Calculated properties

Task: estimate the r2SCAN result for ZrSe2 (P-3m1).
Answer: mean electron mass 0.48 m_e

Q: What does r2SCAN+rVV10 give for P2 S1 (C222₁)?
A: The net moment is 0.00 μB/atom.